First-principles data

Compound  System  Theory  Remark  C_Q (e²qQ/h) of ¹⁷O [MHz]
InGaZnO4 in the amorphous state  O atom (bonded to 2 In, 1 Ga and 1 Zn; 2.50 Å from the defect) at an O vacancy holding two H (charge +2; as one H on metal and a hydroxyl; the missing O was bonded to 2 In, 1 Ga and 1 Zn; nearest metals Ga at 2.0 Å, In at 2.2 Å, Zn at 2.5 Å, In at 2.5 Å and Zn at 3.2 Å)  HSE06 on r2SCAN geometries  such values missed their lab check; a learned potential made the glass  -2.43